First-principles data

At the r2SCAN level, LaY$_2$Pd$_2$Al$_7$ in R$\bar{3}$m, No. 166 shows a density of states at the Fermi energy of 0.44 per eV per atom.
At the r2SCAN level, MnRu4Al3 in Pmmm shows a density of states at the Fermi energy of 0.74 per eV per atom.